Calculated properties

Calculations on a surface Si atom (bonded to 3 Si, and to N of the adsorbate; 0.4 Å below the adsorbate-free surface's top heavy atom; one of 2 alike) beside intact adsorbed SiH(NMe2)3 on Si(100)-p(2×2) (clean, buckled dimers) (at a coverage of 0.85/nm²) with PBEsol ΔSCF on r2SCAN+rVV10 geometries (remark: its lab check passed, but had no case like this; at best metastable, as a reacted form is lower) yield a Si 2p3/2 core-electron binding energy (CEBE) from the adsorbate-free substrate's vacuum level on a scale anchored to one measured line of 105.12 eV and a XPS chemical shift of Si 2p3/2 from the substrate component of 0.78 eV.
With HSE06 ΔSCF on r2SCAN+rVV10 geometries, we obtain for a surface Si atom (bonded to 3 N, and to Cl of the adsorbate; 0.4 Å above the adsorbate-free surface's top heavy atom; Si-N 1.68 to 1.74 Å, Si-adsorbate Cl 2.21 Å) beside reacted HfCl4 (split into Cl2Hf (on N and Si) and 2 × Cl (on Si)) on bare β-Si3N4(10-10) (coverage 0.76 per nm²) (remark: its lab check passed, but had no case like this; other products may be lower) a Si 2p3/2 core-electron binding energy (CEBE) from the adsorbate-free substrate's vacuum level on a scale anchored to one measured line of 108.70 eV and a XPS chemical shift of Si 2p3/2 from the substrate component of 1.26 eV.
With RPBE ΔSCF on r2SCAN+rVV10 geometries, we obtain for a surface Si atom (bonded to 3 Co and 3 Si, and to Cl of the adsorbate; level with the adsorbate-free surface's top heavy atom; one of 2 alike) beside intact adsorbed AlCl3 on CoSi$_{2}$(111) (bare, Si-Co-Si termination) (at a coverage of 0.91/nm²) (remark: its lab check passed, but had no case like this) a Si 2p3/2 core-electron binding energy (CEBE) from E$_{F}$ on a scale anchored to one measured line of 99.63 eV and a XPS chemical shift of Si 2p3/2 from the substrate component of 0.13 eV.
With HSE06 ΔSCF on r2SCAN+rVV10 geometries, we obtain for a Si atom (in C2H7O3Si; bonded to 3 O, and to O of the surface) of the adsorbed product of the step O-Si(nPr)(OMe)2* + H2O → O-Si(OH)(OMe)2* + C3H8 (earlier: Si(nPr)(OMe)3 binds at O-H and loses OMe as MeOH) on SiO$_{2}$(101) (α-cristobalite, single SiOH: 4.9 nm⁻²) (at a coverage of 0.61/nm²) (remark: its lab check passed, but had no case like this; the product may have lower forms) a Si 2p3/2 core-electron binding energy (CEBE) from the adsorbate-free substrate's vacuum level on a scale anchored to one measured line of 108.40 eV and a XPS chemical shift of Si 2p3/2 from the substrate component of -0.29 eV.
Calculations on a surface Si atom (bonded to 4 Ni and Si, and to C of the adsorbate; level with the adsorbate-free surface's top heavy atom; one of 3 alike) beside intact adsorbed benzene on pristine NiSi(010) in the Pnma setting with b as the smallest lattice parameter (at a coverage of 0.89/nm²) with r2SCAN ΔSCF on r2SCAN+rVV10 geometries (remark: its lab check passed, but had no case like this; the thin slab distorts; the surface is metastable, as it has a lower form) yield a Si 2p3/2 core-electron binding energy (CEBE) from E$_{F}$ on a scale anchored to one measured line of 99.56 eV, a XPS chemical shift of Si 2p3/2 from the substrate component of 0.00 eV, a Si 2p3/2 core-level shift excluding final-state screening, relative to the same line of the substrate of -0.01 eV and a final-state component of the Si 2p3/2 CLS (referenced to the substrate line) of 0.01 eV.